First-principles data

potassium metatitanate (Cmcm, No. 63) was studied in r²SCAN, where its total magnetic moment per atom equals 0.00 μB per atom.
Within r²SCAN, Li$_{2}$SrMgSb$_{2}$ (P$\bar{3}$m1, No. 164) is found to have a total magnetic moment per atom of 0.00 μB per atom.
Pt$_{2}$GaSb (P$\bar{6}$m2, No. 187) was studied in r²SCAN, where its total magnetic moment per atom equals 0.00 μB per atom.
Within r²SCAN, NaDyTi$_{2}$O$_{6}$ (Pmc2$_{1}$, No. 26) (remark: 4f moments left out) is found to have a total magnetic moment per atom of 0.00 μB per atom.
Within HSE06, thallium tetrafluoroaluminate (C2/c, No. 15) is found to have a total magnetic moment per atom of 0.00 μB per atom.
Within r2SCAN+rVV10, TaNbO$_{2}$Cl$_{4}$ (Cm, No. 8) is found to have a total magnetic moment per atom of 0.00 μB per atom.
Within r2SCAN+rVV10, Nb$_{2}$PN (P6$_{3}$/mmc, No. 194) is found to have a total magnetic moment per atom of 0.00 μB per atom.
Within r²SCAN, CaMgCu$_{4}$ (F$\bar{4}$3m, No. 216) is found to have a total magnetic moment per atom of 0.00 μB per atom.
Within BEEF-vdW, magnesium molybdate (P$\bar{4}$2$_{1}$m, No. 113) is found to have a total magnetic moment per atom of 0.00 μB per atom.
Within r²SCAN, lithium sodium sulfate (P6$_{3}$, No. 173) is found to have a total magnetic moment per atom of 0.00 μB per atom.
SrTl2 (P63/mmc) was studied in r2SCAN+rVV10, where its total magnetic moment per atom equals 0.00 μB per atom.
TlGe$_{3}$TeBr$_{5}$ (P3m1, No. 156) was studied in optB86b-vdW, where its total magnetic moment per atom equals 0.00 μB per atom.
Ca$_{2}$Pb(TeO$_{3}$)$_{3}$ (P2$_{1}$/c, No. 14) was studied in r2SCAN+rVV10, where its total magnetic moment per atom equals 0.00 μB per atom.
Ge$_{2}$N$_{3}$H (Cmc2$_{1}$, No. 36) was studied in r²SCAN, where its total magnetic moment per atom equals 0.00 μB per atom.
Within r²SCAN, Mo$_{3}$Al$_{8}$ (C2/m, No. 12) is found to have a total magnetic moment per atom of 0.00 μB per atom.
Within r²SCAN, K2MgHg7 (P4/mbm) is found to have a total magnetic moment per atom of 0.00 μB per atom.
HgScAsI$_{2}$ (P3m1, No. 156) was studied in r2SCAN+rVV10, where its total magnetic moment per atom equals 0.00 μB per atom.
LiGeI$_{3}$ (R3c, No. 161) was studied in r2SCAN+rVV10, where its total magnetic moment per atom equals 0.00 μB per atom.
Within HSE06, Tl$_{2}$TiF$_{6}$ (P$\bar{3}$m1, No. 164) is found to have a total magnetic moment per atom of 0.00 μB per atom.
Li$_{4}$BaCd (Cmcm, No. 63) was studied in r²SCAN, where its total magnetic moment per atom equals 0.00 μB per atom.
Within r²SCAN, Tc3Fe2RuGe2 (P-4m2) is found to have a total magnetic moment per atom of 0.70 μB per atom.
YGaGe (P$\bar{6}$m2, No. 187) was studied in r²SCAN, where its total magnetic moment per atom equals 0.00 μB per atom.
Within r²SCAN, Li$_{3}$Pd$_{4}$Pb (P4/mmm, No. 123) is found to have a total magnetic moment per atom of 0.00 μB per atom.
Within r²SCAN, Cs$_{2}$CrCl$_{6}$ (I4/mmm, No. 139) (remark: the magnetic order is undecided) is found to have a total magnetic moment per atom of 0.00 μB per atom.